Simulation summary

Formula  Case  Functional  Remark  Result
F interstitial at the coincidence-lattice interface between Si-terminated CoSi2(111) and Ru(0001)  one solute atom per 0.86 nm², matched at 7:13 surface cells, rotated by 5.2°, Ru strained by 2% and 2%  DFT (r2SCAN)  not checked against measurements; an idealized interface, with no sites tried inside the Ru; the conductor would break within itself first  free-surface segregation energy from an interstitial site in bulk CoSi2 (negative if bound) (solute on the Ru fracture surface) -3.79 eV
interstitial F at the coincidence interface of Si-terminated CoSi2(111) with β-Si3N4(0001)  one solute atom per 0.49 nm², matched at 4:1 surface cells, rotated by 0°, Si3N4 strained by -1.2% and -1.2%  DFT (r2SCAN)  not checked against measurements; an idealized interface, with no sites tried inside the Si3N4; may not be fully relaxed; the fracture surfaces are metastable; includes a transfer of charge that parted faces wouldn't have  E_seg^FS, interstitial solute from bulk CoSi2 to the Si3N4 fracture surface (negative = bound) -4.92 eV